Calculations on the Co_{W} defect in 2H-tungsten diselenide with r2SCAN+rVV10 yield a distance from the Co atom to its nearest neighbour, Se (charge 0) of 2.37 Å and a displacement of the Co atom from the lattice site (charge 0) of 0.24 Å.